compound, symmetry, case, theory, q_Bader(Sc) [e], Sc magnetic moment [Bohr magnetons], trace of the relaxation volume tensor [Å3], minimum Sc-Si distance [Å], minimum Sc-Ti distance [Å]
titanium disilicide, "Cmcm, no. 63", Sc-on-Ti substitution (ScTi), r²SCAN, 1.36, 0, 6.2, 2.62, 3.29